First-principles data

We ran Meep, on r2SCAN with the gap of HSE06 on MgTeO$_{4}$ (space group P2/c) and found that its efficiency of one zone of a flat lens at a wavelength of 532 nm is 20.4 %.

We ran Meep, on r2SCAN with the gap of HSE06 on LaBN$_{2}$ (space group P$\bar{1}$) and found that its efficiency of one zone of a flat lens at a wavelength of 532 nm is 61 %.

We ran Meep, on r2SCAN with the gap of HSE06 on Sr$_{3}$Ga$_{3}$N$_{5}$ (space group P$\bar{1}$) and found that its efficiency of one zone of a flat lens at a wavelength of 532 nm is 55.5 %.

We ran Meep, on r2SCAN+rVV10 with the gap of HSE06 on BaBi$_{2}$O(BO$_{3}$)$_{2}$ (space group P6$_{3}$/m) and found that its efficiency of one zone of a flat lens at a wavelength of 532 nm is 37.7 %.

We ran an index that was given by hand on K3AuGe4 (space group Pmmn) (gap: HSE06, wavelength: 532, pitch: 239, height: 266) (remark: with an index that was given by hand) and found that its efficiency of one zone of a flat lens at a wavelength of 532 nm is 16.6 %, its film RI at 532 nm is 2.72 and its film extinction coefficient at 532 nm is 0.58.

We ran Meep, on r2SCAN+rVV10 with the gap of HSE06 on ordered Cd$_{0.25}$Zn$_{0.75}$Se (space group P$\bar{4}$3m) and found that its efficiency of one zone of a flat lens at a wavelength of 532 nm is 41 %.

We ran Meep, on r2SCAN with the gap of HSE06 on spinel magnesium scandium selenide (space group Fd$\bar{3}$m) and found that its efficiency of one zone of a flat lens at a wavelength of 532 nm is 65.1 %.

We ran Meep, on r2SCAN with the gap of HSE06 on K2Mo2O7 (space group P-1) and found that its efficiency of one zone of a flat lens at a wavelength of 532 nm is 24.2 %.